Computed values

Within r²SCAN+rVV10, the (011) surface of Na3AlF6 (P21/c) is found to have a surface energy of 0.69 J/m². LuTaC2 (R-3m, no. 166) was studied in r²SCAN, where its magnetic moment equals 0.00 μB per atom. Y2HfN3 (P-3m1, no. 164) was studied in the Boltzmann equation for a metal (r²SCAN, scaled by Ziman's formula, with PBEsol's spin-orbit correction), where its phonon-limited resistivity at 77 K by Ziman's formula equals 1.13 μΩ cm. Within HSE06, MgGeTeO6 (P-31c, no. 163) is found to have a calculated least direct gap of 4.83 eV. The (101) surface of Pd5InAl2 (I4/mmm) was studied in r²SCAN, where its work function equals 4.50 eV. MnPtSb6 (C2/m, no. 12) was studied in r²SCAN, where its calculated band gap equals 0.00 eV. Within r²SCAN, the (100) surface of LuCu4In (F-43m, no. 216) is found to have a work function of 3.27 eV. SrSn3Te4 (R-3m, no. 166) was studied in r²SCAN+rVV10, where its magnetic moment equals 0.00 μB per atom. cubic BaFeO3 (Pm-3m, no. 221) was studied in r²SCAN, with independent particles, where its film's extinction coefficient k at 365 nm equals 1.44 and its film's refractive index n at 365 nm equals 0.86. CsLiZnS2 (I-4m2, no. 119) was studied in HSE06, where its magnetic moment equals 0.00 μB per atom. ZnCoFe4O8 (F-43m, no. 216) (temperature: 300, mass of: Fe, mass: 30.0) was studied in Boltzmann equation in the hybrid HSE06, with Fe's mass set to 30 (remark: without scattering by spins), where its lattice thermal conductivity along b at 300 K by the Boltzmann equation in HSE06, with one element's mass changed equals 20.51 W/(m K) and its lattice thermal conductivity along c at 300 K by the Boltzmann equation in HSE06, with one element's mass changed equals 20.51 W/(m K). Within phonons alone in r²SCAN, at 300 K, Hf5O2N5 (C2/m, no. 12) is found to have a mean free path of electrons at 300 K in r2SCAN of 8.0 nm. Within r²SCAN, BaCd2O3 (Immm, no. 71) is found to have a formation energy of -1.77 eV per atom. Within r²SCAN, KPt2Se3 (R-3m, no. 166) is found to have a formation energy of -0.75 eV per atom. NdGaTe2 (R-3m, no. 166) (temperature: 300) was studied in r²SCAN+rVV10, where its share of the heat-carrying phonons' scattering that is by four-phonon collisions at 300 K by the Boltzmann equation in r2SCAN equals 21.0 % and its free path beyond which half of the heat is carried at 300 K by the Boltzmann equation in r2SCAN equals 11.4 nm. Within r²SCAN, VB3 (C2/m, no. 12) is found to have a magnetic moment of 0.00 μB per atom. Within r²SCAN, the (100) surface of Pd5GeSb (P4/mmm) is found to have a surface energy of 1.24 J/m². Within r²SCAN+rVV10, CuAlSeS (I212121, no. 24) is found to have a bulk modulus of 83 GPa. Within HSE06, ordered Mg0.75Hg0.25Te (P-43m, no. 215) is found to have a calculated least direct gap of 1.95 eV. Within r²SCAN+U, Gd2Mo4O15 (P21/c) (remark: the magnetic order is undecided) is found to have a largest atomic moment of 6.85 μB, a magnetisation of 0.49 T and a lead of parallel spins over the best other order of 0.0 meV per magnetic atom. The (013) surface of Ti6ON2 (Pnnm, no. 58) was studied in r²SCAN, where its work function equals 3.12 eV. Ti2TaSi2 (P4/mbm) was studied in r²SCAN, where its formation energy equals -0.79 eV per atom. Within TASK, K3Ag3P2 (R-3m, no. 166) is found to have a calculated band gap of 1.91 eV. Within r²SCAN, Al2SiS (I-42d) is found to have a lattice thermal conductivity in its best direction at 300 K by the Boltzmann equation in r2SCAN of 24.14 W/(m K).